Calculated properties

CaHfN2O8 (No. 147) by r2SCAN -> Voigt–Reuss–Hill shear modulus 41.01 GPa, isotropic Young's modulus in the Voigt–Reuss–Hill (VRH) scheme 102.6 GPa, second-order elastic constant C11 130.7 GPa, second-order elastic constant C12 27.92 GPa, second-order elastic constant C13 46.63 GPa
Mg3Zr2TaZn3Sn3 (No. 2), P-1 order with 56% unlike pairs by HSE06 -> calculated electronic band gap 0.00 eV
Co4Zn3Sn (No. 139) by HSE06 -> second-order elastic constant C33 263.6 GPa, second-order elastic constant C44 123.7 GPa, Poisson's ratio (Hill) 0.266, isotropic aggregate V_P 5.678 km s⁻¹, shear sound speed (polycrystalline) 3.205 km s⁻¹, Debye temperature from elastic wave velocities 460.6 K
PbMgSeTe (No. 31) by LC-ωPBE -> calculated E_g (direct) 6.262 eV
La2PtAs2 (P63/mmc) by r2SCAN -> lattice parameter along the a axis 4.375 Å, c-axis lattice parameter 15.33 Å, mass density 8.137 g cm⁻³, mean NN distance 2.874 Å, shortest bond length from La to its first coordination sphere 3.105 Å, distance from lanthanum to the furthest atom in its first coordination sphere 3.238 Å
Hf2Zr2S5Se3 (No. 6), +4.5% shear strain between [100] and [010] by GLLB-SC -> calculated E_g (direct) 1.281 eV
KNbO3 (P4mm), -2% biaxial strain in the (110) plane by HSE06 (remark: doubtful) -> directional harmonic mean hole mass ⟨1/m_h*⟩⁻¹ 1.381 m0
SnTiPt2Se8 (No. 10) by r2SCAN+rVV10 -> avg. NN distance at the Ti site (6 neighbors) 2.586 Å